Task: estimate the r2SCAN with spin–orbit coupling + Boltzmann transport with a constant mean free path result for La2Ir7 [R-3m] (r2SCAN structure) (remark: not checked against measurements).
Answer: transverse Lorentz-force magnetoresistance Δρ/ρ (mean over three axes, B × MFP = 100 T nm) 3.3 %, transverse Lorentz-force magnetoresistance Δρ/ρ (mean over three axes, B × MFP = 1000 T nm) 92 %, ordinary (orbital) longitudinal magnetoresistance averaged over three axes at a field–mean-free-path product of 100 T nm 1.5 % and ordinary (orbital) longitudinal magnetoresistance averaged over three axes at a field–mean-free-path product of 1000 T nm 27 %

Task: estimate the ωB97M-V without VV10//ωB97X-D3(BJ) result for gaseous AgBr (name: silver monobromide) (remark: not checked against measurements).
Answer: mean static electronic polarizability ⟨α⟩ 7.42 Å³

Q: What does HSE06 on r2SCAN geometries give for a Zn atom (bonded to 4 O; 3.96 Å from the defect) at an O vacancy holding one H (charge +1; as H on metal; the missing O was bonded to 1 Ga and 3 Zn; nearest metals Zn at 1.7 Å, Zn at 1.8 Å, Zn at 2.6 Å, Ga at 3.2 Å and Ga at 3.2 Å) in amorphous Ga-Zn oxide (Ga:Zn = 1:1) (remark: such values missed their lab check; a learned potential made the glass; includes a lasting rearrangement of the glass)?
A: The ⁶⁷Zn quadrupole coupling C_Q (eQV_zz/h) is 18.2 MHz.

Q: What does r2SCAN+rVV10//rev-vdW-DF2 give for Rh(CO)4* dissociation into Rh(CO)3* and CO* on O-precovered Rh(111) (4.0 O/nm²) (1.01 nm² cell) (remark: the same calculation in rev-vdW-DF2 missed its lab check on clean surfaces' barriers; the layer rearranges into a higher form than its reference, and a lower one may exist; the search may have missed a lower arrangement of the layer; the slab's lower magnetic state isn't used)?
A: The activation energy of the reverse reaction from the separately adsorbed products is 0.74 eV.